We ran r²SCAN+rVV10 on Ba3CaPt2 (space group C2/m) and found that its Ba 5d partial density of states at the Fermi level per eV per Ba atom is 0.45, its Ca 3d partial density of states at the Fermi level per eV per Ca atom is 0.18 and its Pt 5d partial density of states at the Fermi level per eV per Pt atom is 0.040.
When Cr3NbS8 (space group R-3m) is calculated with r2SCAN, the Cr 3d partial density of states at the Fermi level per eV per Cr atom is 0.69, the Nb 4d partial density of states at the Fermi level per eV per Nb atom is 0.13 and the S 3p partial density of states at the Fermi level per eV per S atom is 0.52.
When Sr2PdAl3 (space group P63/mmc) is calculated with r2SCAN, the Sr 4d partial density of states at the Fermi level per eV per Sr atom is 0.39, the Pd 4d partial density of states at the Fermi level per eV per Pd atom is 0.18 and the Al 3p partial density of states at the Fermi level per eV per Al atom is 0.40.
We ran r²SCAN+rVV10 on TaSeS (space group R3m) and found that its Ta 5d partial density of states at the Fermi level per eV per Ta atom is 1.16, its Se 4p partial density of states at the Fermi level per eV per Se atom is 0.13 and its S 3p partial density of states at the Fermi level per eV per S atom is 0.20.
We ran r2SCAN on Fe2RuSi (space group Pmmm) and found that its Fe 3d partial density of states at the Fermi level per eV per Fe atom is 0.47, its Ru 4d partial density of states at the Fermi level per eV per Ru atom is 0.45 and its Si 3p partial density of states at the Fermi level per eV per Si atom is 0.15.
When SrCaMg2Sn2 (space group P3m1) is calculated with r2SCAN, the Sr 4d partial density of states at the Fermi level per eV per Sr atom is 0.12, the Ca 3d partial density of states at the Fermi level per eV per Ca atom is 0.091, the Sn 5s partial density of states at the Fermi level per eV per Sn atom is 0.003 and the Sn 5p partial density of states at the Fermi level per eV per Sn atom is 0.073.
When VIrGa (space group P-62m) is calculated with r2SCAN, the V 3d partial density of states at the Fermi level per eV per V atom is 0.62, the Ir 5d partial density of states at the Fermi level per eV per Ir atom is 0.17, the Ga 4s partial density of states at the Fermi level per eV per Ga atom is 0.005 and the Ga 4p partial density of states at the Fermi level per eV per Ga atom is 0.11.
We ran r2SCAN on ZrFe4P2 (space group P42/mnm) and found that its Zr 4d partial density of states at the Fermi level per eV per Zr atom is 0.44, its Fe 3d partial density of states at the Fermi level per eV per Fe atom is 0.71 and its P 3p partial density of states at the Fermi level per eV per P atom is 0.14.
When Sr3Mg2Au3Sn (space group Amm2) is calculated with r2SCAN, the Sr 4d partial density of states at the Fermi level per eV per Sr atom is 0.67, the Au 5d partial density of states at the Fermi level per eV per Au atom is 0.058, the Sn 5s partial density of states at the Fermi level per eV per Sn atom is 0.023 and the Sn 5p partial density of states at the Fermi level per eV per Sn atom is 0.99.
When Mg2PdZn (space group Cmcm) is calculated with r2SCAN, the Pd 4d partial density of states at the Fermi level per eV per Pd atom is 0.12 and the Zn 3d partial density of states at the Fermi level per eV per Zn atom is 0.007.
When Sr3Zn2Ga3 (space group Cmcm) is calculated with r2SCAN, the Sr 4d partial density of states at the Fermi level per eV per Sr atom is 0.55, the Zn 3d partial density of states at the Fermi level per eV per Zn atom is 0.013, the Ga 4s partial density of states at the Fermi level per eV per Ga atom is 0.026 and the Ga 4p partial density of states at the Fermi level per eV per Ga atom is 0.86.
We ran r²SCAN+rVV10 on La6BiP2Te3 (space group C2/m) and found that its La 5d partial density of states at the Fermi level per eV per La atom is 0.59, its La 4f partial density of states at the Fermi level per eV per La atom is 0.079, its Bi 6s partial density of states at the Fermi level per eV per Bi atom is 0.002, its Bi 6p partial density of states at the Fermi level per eV per Bi atom is 0.091, its P 3p partial density of states at the Fermi level per eV per P atom is 0.038 and its Te 5s partial density of states at the Fermi level per eV per Te atom is 0.002.
When Zr2RhAu (space group Amm2) is calculated with r2SCAN, the Zr 4d partial density of states at the Fermi level per eV per Zr atom is 0.82, the Rh 4d partial density of states at the Fermi level per eV per Rh atom is 0.25 and the Au 5d partial density of states at the Fermi level per eV per Au atom is 0.082.
When VWRu2 (space group P4/mmm) is calculated with r2SCAN, the V 3d partial density of states at the Fermi level per eV per V atom is 0.76, the W 5d partial density of states at the Fermi level per eV per W atom is 0.45 and the Ru 4d partial density of states at the Fermi level per eV per Ru atom is 0.45.
When Zr5Au3 (space group P63/mcm) is calculated with r2SCAN, the Zr 4d partial density of states at the Fermi level per eV per Zr atom is 1.12 and the Au 5d partial density of states at the Fermi level per eV per Au atom is 0.16.
We ran r2SCAN on TaMoC (space group C2/m) and found that its Ta 5d partial density of states at the Fermi level per eV per Ta atom is 0.41, its Mo 4d partial density of states at the Fermi level per eV per Mo atom is 0.61 and its C 2p partial density of states at the Fermi level per eV per C atom is 0.062.